Calculated properties

We ran DD-PBE0 on HSE06 geometries on copper on the titanium site in tetragonal TiSrO₃ (charge -1, spin 1, about C1 symmetry, nucleus: Ti with 6 O at 1.87 to 2.04 Å, 3.85 Å from the atom with the most spin, mean of 3 alike) (remark: not checked against measurements; some of the distortion may be the host's own) and found that its ⁴⁷Ti QCC is 3.45 MHz.

We ran r2SCAN on HSE06 geometries on the hydrogen interstitial next to the hydrogen interstitial in rutile (TiO₂) (charge 0, spin 1, about C1 symmetry, nucleus: Ti with 6 O at 1.98 to 2.04 Å, with the most spin) (remark: not checked against measurements) and found that its ⁴⁷Ti QCC is 19.0 MHz.

We ran DD-PBE0 on HSE06 geometries on the titanium interstitial in 4H-SiC (4H polytype, charge +3, spin 1/2, about Cs symmetry, nucleus: Ti with 6 C at 1.96 to 2.42 Å and 6 Si at 2.23 to 2.54 Å, part of the defect and with the most spin) (remark: not checked against measurements) and found that its ⁴⁷Ti QCC is 37.1 MHz.

We ran r2SCAN on HSE06 geometries on titanium on the gallium site in GaN (charge 0, spin 1/2, about Cs symmetry, nucleus: Ti with 4 N at 1.99 to 2.04 Å, part of the defect and with the most spin) (remark: not checked against measurements) and found that its ⁴⁷Ti QCC is 39.2 MHz.